Calculated properties

- LuBi3O6 (space group R-3): DFT-r2SCAN (remark: with a line 97% as strong at 186 cm⁻¹) strongest Raman line between 120 and 400 cm⁻¹ 368 cm⁻¹
- HfSnO4 (space group P2/c): DFT-r2SCAN (remark: with a line 94% as strong at 242 cm⁻¹) strongest Raman line between 120 and 400 cm⁻¹ 286 cm⁻¹
- barite-type barium selenate: r²SCAN+rVV10 (remark: with a line 74% as strong at 331 cm⁻¹) strongest Raman line between 120 and 400 cm⁻¹ 345 cm⁻¹
- Sb4O5I2 (space group P21/c): r²SCAN+rVV10 (remark: with a line 86% as strong at 200 cm⁻¹) strongest Raman line between 120 and 400 cm⁻¹ 260 cm⁻¹
- SnC2O4 (tin(II) oxalate) (space group C2/c): r²SCAN+rVV10 (remark: with a line 79% as strong at 139 cm⁻¹) strongest Raman line between 120 and 400 cm⁻¹ 245 cm⁻¹
- perovskite samarium scandate: DFT-r2SCAN (remark: with a line 98% as strong at 216 cm⁻¹) strongest Raman line between 120 and 400 cm⁻¹ 319 cm⁻¹
- CdSeO3 (cadmium selenite) (space group Pnma): r²SCAN+rVV10 (remark: with a line 75% as strong at 280 cm⁻¹) strongest Raman line between 120 and 400 cm⁻¹ 206 cm⁻¹